| crystal | case | functional | Fe–N(ligand ring) bond length (mean) [angstrom] | ⟨r(Fe–O_OH)⟩ [angstrom] | mean bond length ⟨Fe–O_w⟩ [angstrom] | H-bond count with outer waters (solute as donor) | no. of H-bonds accepted from outer H₂O |
|---|---|---|---|---|---|---|---|
| aqueous [Fe(CH2N5)(CH3N5)(OH)2(H2O)2] | octahedral, sextet, ligand bound by 2 ring N, protonated at ring N; ligand, in any protonation state: 5-aminotetrazolate | B3LYP-D4/C-PCM with 12 explicit outer waters | 2.161 | 1.921 | 2.189 | 7 | 6 |